Q: What does HISS give for substitutional nitrogen (N_O) near the interface in an amorphous HfO2-on-InGaZn4O7 stack, both layers amorphous (layer: amorphous HfO2, distance from interface 2: 2.8 Å, bonded atoms: 3 Hf + 1 Zn) (remark: one site in one model; a metastable level in HSE06; not converged with the cell's size; the same calculation in HSE06 missed its lab check)?
A: The (0/-1) charge transition level above the a-InGaZn4O7 VBM is 2.25 eV.

Q: What does r2SCAN give for C interstitial near the amorphous Al2O3/amorphous InGaZn4O7 interface (0.1 Å into the amorphous Al2O3 from interface 2, bonded to 2 O + 1 Zn at charge +3, bonded to 1 Ga + 1 O + 1 Zn at charge 0) (remark: one site in one model; one charge is only metastable; includes a wider rearrangement of the stack; the defect moves or rebonds away from this site; the same calculation in HSE06 missed its lab check)?
A: The (+2/+1) charge transition level above the a-InGaZn4O7 VBM is 3.59 eV and the (+2/0) charge transition level above the a-InGaZn4O7 VBM is 2.74 eV.